Compound & Symmetry & Theory & Remark & Energy of mixing from Mg3Al and Au3Al in the I4/mmm structure [meV/atom] \\
\hline
tetragonal AlAu$_2$Mg & I4/mmm, #139 & DFT-HSE06 & doubtful: it includes the strain energy of another functional's geometry & -341.1 \\